At the r2SCAN meta-GGA level, fcc Cu Σ5 (001) twist grain boundary containing Si (solute on the roomiest Cu site, 0.64 nm² of boundary per solute atom) (remark: this method missed its lab check) shows a segregation energy from a substitutional site in bulk Cu (negative if bound) of 0.13 eV. According to r²SCAN-D4//ωB97X-D3(BJ), gaseous Hf(NCO)⁺ (singlet, cation of: (isocyanato)hafnium) has an electronic energy of the triplet relative to the singlet of 0.15 eV. According to HSE06 on r²SCAN+rVV10 geometries, the In2S3/In2S3 bilayer with α-In2Se3-type layers, sixfold sides facing each other and stacking sequence AbBcA BaCcB (stacking read from the bottom up, capitals denote anions, perpendicular displacement field D/ε0, positive from bottom to top, ions clamped) (remark: not checked against measurements) has an out-of-plane electronic polarizability per area over ε0 (slope of the potential step against the field) of 15.27 Å. According to PBEsol at r²SCAN's lattice, interstitial Si in zinc-blende SiGe (an ordered alloy, charge 0, C1 symmetry, local vibrational mode: the highest of 4) has a harmonic wavenumber (64-site cell, one k-point) of 476 cm-1.